Formula; Space group; Functional; max. atomic moment [μB]; μ0M [T]; Magnitude of the spin polarization at the Fermi level [%]; Lowest energy among non-FM spin configurations, referenced to FM [meV per magnetic atom]
intermetallic FeCo6; C2/m; revTPSS; 2.69; 2.07; 72; 129